Computed values

formula & space group & system & functional & remark & result \\
\hline
single water molecule incorporated molecularly or as two hydroxyl groups in amorphous InGaZnO$_4$ with a low density of 5.53 g cm⁻³ & - & at a site beside a void where it rests at charge 0 as two hydroxyls, with O bonded to Ga at 1.87 Å, Zn at 1.94 Å, and O bonded to Zn at 2.02 Å, Zn at 2.02 Å, In at 2.42 Å & DFT (r2SCAN) & a learned potential made the glass; not checked against measurements, and a related check on crystals missed; one site in one model & relative energy of the two-OH form (intact molecule taken as zero) -0.19 eV \\
Ruddlesden-Popper-type Sr$_5$Ti$_4$O$_{13}$ & - & (001) film at +3% biaxial strain, space group Cmc21, the ideal Ruddlesden-Popper cell's axes a ≤ b & r²SCAN+rVV10 & not checked against measurements; the cell is polar, so this may be a frozen ferroelectric's response & ionic dipole moment per unit volume from formal charges 24.1 μC/cm2 \\
gas-phase dissociative electron attachment e⁻ + AsH2(OiPr) → AsH(OiPr)⁻ + H & - & - & PBE0-D3(BJ)//ωB97X-D3(BJ) & not checked against measurements & thermodynamic energy threshold E$_{thr}$ at 0 K 1.85 eV \\
asymmetric Σ3 [1$\bar{1}$0] tilt grain boundary with (55$\bar{4}$)/($\bar{1}$$\bar{1}$8) boundary planes in fcc Cu & - & - & LAK + Landauer transport & the same calculation in r2SCAN missed its lab check & area-specific resistance 0.121 fΩ m²; average electron reflection coefficient 11.9 %; specific Landauer conductance (per unit area) 0.9841 ×10¹⁵ S/m² \\
niobium monophosphide (NbP) & I4$_1$md & suspended (112)-oriented film, 0.44 nm in thickness,, thickness: 4 atomic layers, surfaces: nonequivalent, top termination: Nb & DFT (r2SCAN) & not checked against measurements & energy per atom relative to the bulk crystal at 0 K 0.869 eV/atom; surface excess energy based on nominal area at 0 K 1.89 J m⁻² \\
a free-standing (111) film of 6 cation layers cut from monoclinic (P21/c) HfO2 & - & bare & r²SCAN+rVV10 & not checked against measurements & average net cation charge from Bader analysis in cation layer 1 from the surface, mean of both surfaces 2.62 e; average net cation charge from Bader analysis in cation layer 2 from the surface, mean of both surfaces 2.65 e; average net cation charge from Bader analysis in cation layer 3 from the surface, mean of both surfaces 2.65 e \\
cyclo[C(CHCH)CHCHCHCH](ads) + O(ads) → cyclo[C(CHC)CHCHCHCH](ads) + OH(ads) on Co(0001) & - & - & harmonic transition-state theory on r²SCAN+rVV10//rev-vdW-DF2 & the same calculation in rev-vdW-DF2 missed its lab check on barriers; its magnetic state may differ from rev-vdW-DF2's; close to its periodic image, so may depend on the cell's size & log10 of the forward rate coefficient in s⁻¹ per surface site at 200 °C, for unit coverages of the reactants 1.1; log10 of the forward rate coefficient in s⁻¹ per surface site at 300 °C, for unit coverages of the reactants 3.2; log10 of the forward rate coefficient in s⁻¹ per surface site at 400 °C, for unit coverages of the reactants 4.7; common logarithm of the rate constant of the back reaction in s⁻¹ per site, at 300 °C and unit coverages 4.7 \\
cation-terminated In$_{0.5}$Ga$_{0.5}$As(001)/Al$_2$O$_3$ heterostructure & - & O atom (bonded to 3 Al at 1.77 to 2.12 Å; 2.8 Å from the defect's centre; 2.7 Å into the amorphous Al2O3 from the interface) at an O vacancy (charge 0; 3.3 Å into the amorphous Al2O3 from the interface) in a stack & hybrid DFT (HSE06) & one small model of the interface; the alloy is an ordered stand-in & ground-state intrinsic atomic orbital charge q$_{IAO}$ of O -0.90 e \\
lone rhodium adatom at an A step on Rh(111) whose edge has magnesium in every second site & - & - & transition-state theory on PBEsol & the same calculation in r2SCAN+rVV10 missed its lab check on barriers; the adatom is metastable, as it's lower once it enters or rearranges the surface; the added element's arrangement is assumed & jump rate per path parallel to the step at its foot, 25 °C 0.0047 s⁻¹; jump rate per path parallel to the step at its foot, 100 °C 4.7 s⁻¹; jump rate per path parallel to the step at its foot, 250 °C 12000 s⁻¹; jump rate per path parallel to the step at its foot, 400 °C 970000 s⁻¹ \\
first transition state in the aqueous cleavage of the Si-O bond of SiF2-O in the ring SiF2O(SiH2O)3 (a cluster model of SiO2) by HF2⁻ & - & 3 further explicit waters, etchant at 1 mol/L, associative path; at this point: Si-F forms & ωB97M-V/SMD//B3LYP-D4 & - & Si-O Wiberg bond order (bond to the leaving group) 0.75; charge of the central Si in Knizia's intrinsic atomic orbital scheme 2.03 e; IAO partial charge of the leaving oxygen atom -1.01 e; WBI(Si–F, forming) 0.14 \\
reaction 8 Al(CH3CH(CH2)CH3)3(g) + RuCl2(CO)3(g) → RuAl6(s) + 2 AlCl(g) + 12 CH3CH(CH3)CH3(g) + 12 CH3C(CH2)CH3(g) + 3 CO(g) & - & - & optB88-vdW//rev-vdW-DF2 & this method missed its lab check, putting depositions too far uphill & ZPE-uncorrected reaction energy (electronic energies only) 1.75 eV; free energy change of the reaction at 200 °C, 1 bar of each gas -13.34 eV; free energy change of the reaction at 300 °C, 1 bar of each gas -16.29 eV; free energy change of the reaction at 400 °C, 1 bar of each gas -19.19 eV \\
pristine Ru(0001) compared to a-Ta$_2$O$_5$ with a surface OH density of 4.7 per nm² & - & initial uptake of tricarbonyl(trimethylenemethane)ruthenium with no inhibitor, gas-phase precursor at a pressure of 10 Pa & transition-state theory on r²SCAN+rVV10 (no better than guessing on published processes) & this method missed its lab check on sticking probabilities; first steps on ideal surfaces, not a film's selectivity; one patch of a glass that a learned potential made; the limits are for a further step that takes 1 s or no time; the slab has a lower form; this approach missed its lab check on selectivity; uptake on Ru(0001) may be too high; uptake on Ta2O5 may be too low & lower limit of log10 of the uptake-rate ratio Ru(0001)/Ta$_2$O$_5$ at 150 °C 7.5; lower limit of log10 of the uptake-rate ratio Ru(0001)/Ta$_2$O$_5$ at 250 °C 7.0; lower limit of log10 of the uptake-rate ratio Ru(0001)/Ta$_2$O$_5$ at 350 °C 6.6; upper estimate of log10 of the uptake rate on Ru(0001) relative to Ta$_2$O$_5$ at 150 °C 8.7; upper estimate of log10 of the uptake rate on Ru(0001) relative to Ta$_2$O$_5$ at 250 °C 10.5; upper estimate of log10 of the uptake rate on Ru(0001) relative to Ta$_2$O$_5$ at 350 °C 11.0 \\